Within rigid-ion Morse (force field), Fe3AlO6 [R3] (-1.6% uniaxial strain along [0001]) is found to have an E_strain of 2.113 meV/atom and a uniaxial stress (+ tensile, − compressive) of -4.588 GPa.